crystal & symmetry & method & remark & result \\
\hline
GaV3Mo16S32 & P-43m & r²SCAN & - & compression modulus 97 GPa \\
RuNb2O7 & No. 15 & r²SCAN+rVV10 & - & atomic volume 11.4 Å^3/atom \\
CuCoCr2Te6 & No. 160 & r²SCAN+rVV10 & the magnetic order is undecided & net spin moment 0.59 μB per atom \\
Mn2HfF12 & No. 148 & r²SCAN+U & - & average voltage vs. Li down to 1.5 V 3.37 V; specific capacity for lithium down to 1.5 V 415 mAh/g; volumetric change when discharged against lithium to a 1.5 V cut-off 5 % \\